Calculated properties

HSE06 hybrid DFT gives the (100) RbCdBr3 surface (space group Pnma) (outermost layer Br, subsurface Rb, from the bulk band edges) an E_vac − E_VBM of 7.36 eV. r²SCAN+U predicts that a neutral Mn vacancy in Mn4Ta2O9 (space group P-3c1) (site 4d at 1/3 2/3 0.3, Mn-rich) has a formation energy of 3.34 eV. HSE06 hybrid DFT predicts that a Si vacancy defect (Vac_Si) in Cu2SiSe3 (space group Cc) (remark: further charges may be stable) has a (−1/0) defect level above the top of the valence band of 0.33 eV, a (−1/0) defect level below the bottom of the conduction band of 1.07 eV, a (−2/−1) defect level above the top of the valence band of 0.57 eV, a (−2/−1) defect level below the bottom of the conduction band of 0.83 eV, a (−3/−2) defect level above the top of the valence band of 1.17 eV and a (−3/−2) defect level below the bottom of the conduction band of 0.23 eV. r²SCAN with HSE06 band edges gives interstitial V in ScVO4 (space group Cmcm) a zero-phonon line for electron capture in charge state +3 of 2.32 eV, an E_rel (e⁻ capture at q = +3) of 1.18 eV, an average vibrational quantum for electron capture by a centre of charge +3 of 39 meV, a classical barrier for nonradiative electron capture in the +3 charge state of 0.27 eV, a PL peak position for radiative electron capture by the +3 charge state of 1.13 eV and an emission bandwidth at 300 K for electron capture by a center of charge +3 of 0.63 eV.